Computed values

Calculations on monoclinic ordered Hg₀.₇₅Zn₀.₂₅S₀.₇₅Te₀.₂₅ [Pm, monoclinic] with r²SCAN yield an average Hg-site bond length (first coordination sphere) of 2.590 Å.
Calculations on MgNi2Al [P63/mmc] with HSE (remark: without LO-TO splitting) yield a top zone-centre optical mode of 347 cm^-1.